CdHg2Te3 (space group I-4m2), Ga substituting for Hg, 1 in 10 | DFT (PBEsol) | computed gap between filled and empty levels: 0.000 eV
GeSi$_{5}$ (space group P$\bar{6}$m2), As-for-Si substitution (site 2 of 5), substitution level 1/40 | WC | computed gap between filled and empty levels: 0.000 eV
TlAlMo$_{2}$O$_{8}$ (thallium aluminum molybdate) (space group P$\bar{3}$m1), neutral O vacancy (1-fold site), 36-atom supercell | evGW0@r2SCAN | computed gap between filled and empty levels: 4.189 eV
SiGe (space group Pmmn), Al-for-Si substitution, substitution level 1/16 | DFT (PBEsol) | computed gap between filled and empty levels: 0.000 eV